Ag₂P₂Si in I-42d, #122, element: Ag by r²SCAN, harmonic => minimum optical phonon frequency at q = 0 (r2SCAN, imaginary given as negative) 41 1/cm, highest Γ-point phonon frequency without LO-TO splitting (r2SCAN) 509 1/cm, lowest phonon frequency at cell-doubling wave vectors from r2SCAN (negative values denote imaginary modes) 31 1/cm, wavenumber of the largest imaginary mode at the r²SCAN level (written as negative, 0 if absent) 0 1/cm, ω_max (r2SCAN) 527 1/cm, avg. phonon freq. (DFT, r2SCAN) 220 1/cm
Ba₃ClO₂ in P-3m1, #164 by DFT-r2SCAN => line resistivity at 8 nm linewidth and 300 K (square cross-section, r2SCAN) 68.0 μΩ cm